Computed values

Crystal & Space group & Case & Method & Remark & Result \\
\hline
InAl3N3Sb & P3m1 & - & r2SCAN+rVV10 & - & lowest optical phonon at the zone centre (negative if imaginary) 26.63 cm⁻¹ \\
Sn2O3 & R-3 & +2.4% biaxial strain in the (0001) plane & LDA & doubtful: it relaxed to a cell whose proportions differ from the given one's by over 8% & lowest optical phonon at the zone centre (negative if imaginary) 108.8 cm⁻¹ \\
Bi$_2$SiO$_5$ (bismuth metasilicate) & Cmc2$_1$, no. 36 & under biaxial strain of -1.5% in the (100) plane & r2SCAN & - & lowest optical phonon at the zone centre (negative if imaginary) 54.89 cm⁻¹; mean electronic relative permittivity 4.585; long-wavelength refractive index (mean over directions) 2.141 \\
Zn6ZrO8 & Fm-3m & - & PBEsol & - & lowest optical phonon at the zone centre (negative if imaginary) 40.24 cm⁻¹; birefringence (extraordinary less ordinary index) 0.000 \\
HfZnNa$_2$SeS$_3$ & Cm, no. 8 & - & r2SCAN & - & lowest optical phonon at the zone centre (negative if imaginary) 66.83 cm⁻¹; mean electronic relative permittivity 4.108; long-wavelength refractive index (mean over directions) 2.027 \\
ZrSi2-type hafnium digermanide & - & -2% [001] uniaxial strain & r2SCAN & - & lowest optical phonon at the zone centre (negative if imaginary) 74.95 cm⁻¹ \\
BaSrCa2O2Te2 & P3m1 & - & HSE06 & - & lowest optical phonon at the zone centre (negative if imaginary) 47.14 cm⁻¹ \\
PtSn$_2$HfS$_8$ & C2/m, no. 12 & under biaxial strain of +1.5% in the (100) plane & PET-OMAD-S (machine-learned potential) & - & lowest optical phonon at the zone centre (negative if imaginary) -38.29 cm⁻¹ \\
Pb$_2$SnCGe$_2$ & I$\bar{4}$m2, no. 119 & strained +5.4% in shear between [001] and [110] & HSE06 & - & lowest optical phonon at the zone centre (negative if imaginary) 40.31 cm⁻¹ \\
Rb$_4$HClBr$_2$ & P2/m, no. 10 & -3% [001] uniaxial strain & HSE06 & - & lowest optical phonon at the zone centre (negative if imaginary) 34.68 cm⁻¹ \\
Nb2Ru & I4/mcm & on the lattice of Nb2Fe & PBEsol & - & lowest optical phonon at the zone centre (negative if imaginary) 67.48 cm⁻¹ \\
ordered Mg$_{0.4}$Zn$_{0.6}$Te & I$\bar{4}$m2, no. 119 & - & r2SCAN & - & lowest optical phonon at the zone centre (negative if imaginary) 35.05 cm⁻¹ \\